O interstitial defect in amorphous In2O3, peroxo species when q = 0, r(O–In) = 2.13, 2.21 Å and, for the partner atom, r(O′–In) = 2.18, 2.28 Å; HISS (remark: a learned potential made the glass; not checked against measurements, and a related check on crystals missed; a single hole may be bound too weakly; one site in one model); effective correlation energy U_eff -1.00 eV
substitutional P on the In site in freestanding InSe monolayer; hybrid DFT (HSE06) (remark: such values missed their lab check); transition level ε(0/-1) measured from the VBM 2.48 eV; transition level ε(0/-1) measured down from the CBM -0.21 eV; absolute (0/-1) transition level (vacuum level = 0) -3.95 eV; transition level ε(-1/-2) measured from the VBM 2.59 eV; transition level ε(-1/-2) measured down from the CBM -0.32 eV; absolute (-1/-2) transition level (vacuum level = 0) -3.85 eV
a-TiO2 with an OH site density of 4.1 sites/nm², reaction Hf(OtBu)4 → Hf(OtBu)3* + OtBu* (Hf(OtBu)4 = tetrakis(tert-butoxo)hafnium), surface cell area 1.46 nm²; r²SCAN+rVV10 (remark: this method missed its lab check on barriers; crowded by its periodic images; one patch of a glass that a learned potential made); activation barrier relative to the adsorbed state 0.46 eV; E_TS relative to the separated reactants -2.01 eV
reaction IrCp(CO)2* + O* → Ir(cyclo[CCHCHCHCH])(CO)2* + OH* on Ir(211); rev-vdW-DF2 (remark: this method puts whole depositions too far uphill; a pose with a barely broken bond is lower); reaction energy for separately adsorbed reactants and products -0.47 eV
otherwise clean (2×1)-Si(001) with a lone Ge atom right below the active site, reaction SiH2Cl* → SiH2* + Cl* (decomposition of an adsorbed fragment; the group's Cl moves to a surface Si atom that is three or more bonds from its site, and its Si atom bonds to a surface Si atom that is two bonds from its site) at the two atoms of one dimer (Si-SiH2Cl and Si-Cl), 2.36 nm² supercell; RPBE//r²SCAN+rVV10 (remark: not checked against measurements); reaction energy to the product, at the best site found -0.72 eV
α-In2Se3 bilayer with outward-facing fourfold-coordinated sides along the AbBcA BaCcB → AbBcA CbAaC sliding path, strain: +1% biaxial, stacking order: bottom → top, anions: uppercase; r²SCAN+rVV10 (remark: not checked against measurements; a change to the β form may be easier than sliding); interlayer sliding barrier 23.56 meV per unit cell; area-normalised energy barrier to interlayer sliding 1.644 meV/Å^2
tetragonal TiBaO3 in P4mm, tin-on-barium substitution (SnBa); DD-RSH-CAM (remark: the perfect host is probably unstable at 0 K); transition level ε(+2/+1) measured from the VBM 1.88 eV; transition level ε(+2/+1) measured down from the CBM 2.48 eV; transition level ε(+1/0) measured from the VBM 2.32 eV; transition level ε(+1/0) measured down from the CBM 2.04 eV
Si–H bond oxidation by peracetic acid (PAA) in water for the SiH2(GeH3)-H cluster model of SiGe, reactants plus 3 explicit H2O, etchant conc. 1 M, multistep oxidative route; ωB97M-V/SMD//B3LYP-D4 (remark: this method missed its lab check); Gibbs free energy barrier at 25 °C (largest rise from the reactants or any preceding minimum) 137.8 kJ mol⁻¹; log10(k_Eyring/s⁻¹) per bond at 25 °C with 1 mol/L etchant -11.4; dilute-limit log k at 25 °C (k = second-order Eyring rate constant per bond in M⁻¹ s⁻¹) -11.4
first transition state in the aqueous cleavage of the Si-Si bond of SiH3-SiH3 (a cluster model of silicon) by water (helped by ethylenediamine), 3 further explicit waters, etchant at 1 mol/L, associative path; at this point: Si-O forms and H transfer; ωB97M-V/SMD//B3LYP-D4; Wiberg bond order between the central Si and the leaving Si 0.99; IAO atomic charge at the Si centre 0.46 e; q_IAO(leaving Si) 0.36 e; bond order (Wiberg) of the nascent Si–O bond 0.19
GeH4 adsorbed on bare Pt(111), coverage 0.94 per nm², reacted: split into GeH (on Pt) and 3 × H (on Pt), 3 Ge-H bonds opened; r²SCAN+rVV10 (remark: this method missed its lab check); reactive adsorption energy from the gas (negative if exothermic) -3.71 eV
the reaction Al(acac)(CH3)2* → Al(acac)(CH3)* + CH3* on Al-terminated θ-CuAl2(001), acac: acetylacetonate; harmonic transition-state theory on r²SCAN+rVV10//rev-vdW-DF2 (remark: the same calculation in rev-vdW-DF2 missed its lab check on barriers); log10 of the forward rate constant in s⁻¹ at 200 °C 9.6; log10 of the forward rate constant in s⁻¹ at 300 °C 10.1; log10 of the forward rate constant in s⁻¹ at 400 °C 10.4; base-10 logarithm of the per-site reverse rate constant in s⁻¹ at 300 °C and unit coverages 7.6; common logarithm of the reaction probability per molecule striking the surface from the gas at 300 °C 0.0
breaking of the Ga-P bond in a cluster model of GaP, Ga(OH)2(H2O)-PH2, on reaction with HF2⁻ in the aqueous phase, 3 extra explicit H2O, [etchant] = 1 M, incoming ligand coordinates to the metal first; ωB97M-V/SMD//B3LYP-D4 (remark: this method missed its lab check; the change with temperature is unreliable; the metal has fewer neighbors than in many solids, so may react far more easily than its film; the metal may hold too few waters; ωB97M-V's barriers on metals are below measured ones); largest free energy barrier at 80 °C measured from the reactants or any preceding on- or off-pathway minimum 80.7 kJ mol⁻¹; log10(k_Eyring/s⁻¹) per bond at 80 °C with 1 mol/L etchant 0.9
single HF molecule on freestanding ML h-BN with one O-substituted nanopore (central N + 3 nearest neighbors removed, 6 edge atoms replaced); r²SCAN+rVV10 (remark: r2SCAN+rVV10 missed its lab check on the few such cases measured); energy of the penetration transition state with respect to the free gas 0.047 eV; physisorption energy (negative if bound) -0.470 eV; energy difference between the permeation transition state and the physisorbed state 0.51 eV
dissociation of gaseous WF5(NCO) into WF5 and NCO; PBE0-D3(BJ)//ωB97X-D3(BJ) (remark: not checked against measurements); 0 K bond dissociation energy 3.78 eV
rhombohedral YOF in R-3m, Hf on Y's site; DD-RSH-CAM (remark: a charge may not be stable; this method missed its lab check on levels); zero-phonon line energy E_ZPL for capture of a hole by the defect with charge 0 7.15 eV; Franck-Condon shift d_FC for capture of a hole by a center of charge 0 1.34 eV; average phonon energy for hole capture in charge state 0 61 meV; HR factor S, lower limit (h⁺ capture, charge state 0) 22.0; classical hole capture barrier from the configuration coordinate diagram (initial charge 0) 6.29 eV; emission maximum assuming radiative hole capture by a center of charge 0 5.81 eV
WSi2 in I4/mmm, freestanding 1.78-nm-thick (101)-oriented thin film, 18-atomic-layer slab, Si-terminated on both sides, unrelaxed spacing of 0.99 Å to the subsurface W layer; PBEsol on rescaled r²SCAN geometries (remark: this method missed its lab check on elements' work functions); electron work function 5.10 eV
alpha-quartz SiO2 in P3221, vacancy–magnesium complex (VO–MgSi), charge +1, spin 1/2, about C1 symmetry, nucleus: Si with 4 O at 1.59 to 1.67 Å, 1.67 Å from the atom with the most spin; PBEsol on HSE06 geometries (remark: HSE06, which gave the structure, may spread the hole too far); ∫(ρ↑ − ρ↓) dV over the atom's Voronoi cell -0.007 electrons
underdense amorphous InGaZnO4 of density 5.24 g/cm³, In atom (neighbours O at 2.04, 2.13, 2.14, 2.18 and 2.30 Å; nearest metal Zn at 3.14 Å; 3.21 Å from the defect) at interstitial H (charge +1; as a hydroxyl; nearest metals Zn at 2.5 Å, Zn at 2.6 Å, Zn at 2.6 Å, In at 2.7 Å and In at 3.2 Å); LAK on r²SCAN geometries (remark: such values missed their lab check, which had only other elements; a learned potential made the glass; includes a lasting rearrangement of the glass); QCC C_Q for In-115 146 MHz; electric field gradient asymmetry parameter 0.78
In-Zn-O in the amorphous phase (In:Zn at. ratio 1:1), O atom (neighbours Zn at 2.01 Å (which has 4 O), In at 2.12 Å (5 O), In at 2.24 Å (5 O)), defect-free quenched configuration #1; r²SCAN ΔSCF (remark: not checked against measurements; a learned potential made the glass); ΔE_B(O 1s) with respect to the pristine-film O average -0.09 eV
RuZn3 in I4/mmm; rev-vdW-DF2 (remark: not checked against measurements); harmonic ΔG of formation at 200 °C -0.104 eV per atom; harmonic ΔG of formation at 300 °C -0.099 eV per atom; harmonic ΔG of formation at 400 °C -0.095 eV per atom
aqueous cleavage of the Si-N bond of Si(NH2)3-N(SiH3)2 (a cluster model of silicon nitride) by water (helped by NH4⁺), 1 M etchant, 3 more waters treated explicitly, associative channel; PBE0-D3(BJ)/SMD//B3LYP-D4 (remark: this method missed its lab check; the change with temperature is unreliable; probably overstates the barrier, as another protonated group would leave first; another path, with a much lower barrier, may be taken instead; ωB97M-V's Si-N barriers are far below those from measured etch rates); log10(k_Eyring/s⁻¹) per bond at 80 °C with 1 mol/L etchant 1.4
tetragonal perovskite TiPbO3, molybdenum-on-titanium substitution (MoTi); DD-RSH-CAM; closest molybdenum–oxygen distance, charge state +2 1.69 angstrom; Mo off-site displacement, q = +2 0.15 angstrom; closest molybdenum–oxygen distance, charge state +1 1.69 angstrom; Mo off-site displacement, q = +1 0.09 angstrom; closest molybdenum–oxygen distance, charge state 0 1.82 angstrom; Mo off-site displacement, q = 0 0.16 angstrom
tin at the (11-22)[1-100] symmetric tilt grain boundary in hcp ruthenium, 0.95 nm² per solute atom; DFT-PBEsol (remark: the same calculation in r2SCAN missed its lab check); min E_seg vs. substitutional solute in bulk Ru (E_seg < 0: segregation favored) -0.58 eV
monoclinic Ga2O3, tellurium-on-oxygen substitution (TeO), ground-state configuration in each charge state; hybrid DFT (HSE06) (remark: not checked against measurements); Ω_rel for q = +2 with E_F at the valence-band maximum 18.6 Å3; Ω_rel for q = +2 with E_F at the conduction-band minimum 33.5 Å3; strain derivative of the defect formation energy, dE_f/dε, for biaxial tension in the (001) plane, q = +2, E_F at the VBM -185 meV/%; formation energy change per unit tensile strain under [100] uniaxial stress, q = +2, E_F at the valence band maximum -16 meV/%
gas-phase oxygen transfer Ru(PhEt) + N2O → RuO(PhEt) + N2, PhEt: ethylbenzene; r²SCAN-D4//ωB97X-D3(BJ) (ωB97X-V for some structures) (remark: the same calculation in ωB97M-V missed its lab check on activation energies; a lower saddle may exist); enthalpic barrier at 298 K from infinitely separated reactants along the singlet reaction path -55.2 kJ mol⁻¹
mono-I-terminated Si(100)-(2×1) (one I bonded to each dimer atom), etch step (*Si)2(*SiI)SiI + HI(g) → (*Si)2SiI2 + *SiHI (HI breaking the Si-Si dimer bond), 1.18 nm² supercell; RPBE//r²SCAN+rVV10 (remark: r2SCAN+rVV10 missed its lab check on barriers; a lower path may exist; includes the strain of a crowded layer); E_a from the adsorbed state 2.79 eV; transition state energy with respect to the separated reactants 2.83 eV; backward barrier from an intermediate 1.31 eV; maximum energy climb along the reaction path, from any state to a later one 2.83 eV
reaction NH3* + O* → NH2* + OH* on the Al/Co-terminated CoAl(110) surface; harmonic transition-state theory on optB88-vdW//rev-vdW-DF2 (remark: the same calculation in rev-vdW-DF2 missed its lab check on barriers); base-10 logarithm of the per-site reverse rate constant in s⁻¹ at 300 °C and unit coverages 7.8
self-trapped-hole peroxide state (q = +2) in a-In-Ga-Zn-O with In:Ga:Zn = 1:3:6, at most a few Å from an O site at E_VBM, starting coordination 4 × Zn (r = 1.95, 1.96, 2.04, 2.06 Å); DFT (r2SCAN) (remark: a learned potential made the glass; not checked against measurements, and a related check on crystals missed; one site in one model; the holes would rather be in the valence band); transition level ε(+2/0) measured down from the CBM 1.95 eV; transition level ε(+2/0) measured from the VBM -0.49 eV
In-Ga-O in the amorphous phase (In:Ga at. ratio 3:1), O atom (bonded to 4 In at 2.12 to 2.50 Å), defect-free quenched configuration #3; HSE06 on r²SCAN geometries (remark: such values missed their lab check; a learned potential made the glass); ¹⁷O C_Q 3.19 MHz
planar-constrained hexagonal h-GaN with 8.33% of the cations replaced by Sc, in-plane lattice fixed to that of wurtzite (0001) at 0% biaxial strain, one Ga44Sc4N48 special quasirandom structure; DFT (LDA) (remark: not checked against measurements); lattice parameter a 3.180 angstrom; cell length c 4.966 angstrom
polar orthorhombic (Pca21) Hf0.5Zr0.5O2 with Y on 6.25% of the cation sites and compensating vacancies on 1.56% of the O sites, in-plane lattice fixed to the polar phase's (001) plane at +3% biaxial strain, most stable orientation of this phase, one Hf15Zr15Y2O63 special quasirandom structure; HSE06 on r²SCAN+rVV10 geometries (remark: not checked against measurements); calculated bandgap (counting any defect levels) 4.98 eV
amorphous Si3N4, reaction Si-N + HCl → Si-Cl + H-N of one molecule with one Si-N bond, at one 1.65 Å bond picked as typical, with the attacked Si bonded to 4 N, and the leaving N to 2 Si at an angle of 129° to the bond; PBE0-D3(BJ) on r²SCAN+rVV10 geometries (remark: a learned potential made the glass; the molecule splits at another bond first; the attacked bond doesn't fully break); calculated band gap E_g of the simulation cell (Γ point, product) 5.11 eV